Calculated properties

alpha-PbO2-type tin dioxide
functional: HSE06+BSE
refractive index at λ = 589 nm from the Bethe–Salpeter equation: 2.100
experiment: SnO2 (rutile, P42/mnm): refractive index = 2.006

C3Ta4Zr2 (space group P31m)
functional: DFT-r2SCAN
DOS within ~0.2 eV of EF: 0.701 states/eV per atom

FeMn3Ni4Pt (space group Imm2)
functional: DFT-PBEsol
remark: not the ground state
net magnetic moment μ: 1.48 μB/atom

Ga5Sc4Si3 (space group Cm)
functional: PET-OMAD-S (machine-learned potential)
ΔHf: -0.50 eV/atom

Al2GaN3 (space group Imm2), biaxial ε∥ = -2%, (001) plane
functional: DFT-PBEsol
remark: without LO-TO splitting
highest phonon wavenumber at q = 0 (without LO–TO splitting): 735 cm^-1

ordered Mg0.5Zn0.5Pd (space group Fm-3m)
functional: DFT-PBEsol
cell volume per atom: 14.5 Å³/atom

TaCuRhZn (space group I-4m2)
functional: DFT-r2SCAN
DOS within ~0.2 eV of EF: 0.947 states/eV per atom
avg. Fermi velocity vF: 1.856 10⁵ m/s
ħω_p,c: 2.901 eV
ρ × λ parallel to the c axis: 15.35 10⁻¹⁶ Ω m²

RuZnZr2 (space group P4/mmm)
functional: DFT-HSE06
cell volume per atom: 17.8 Å³/atom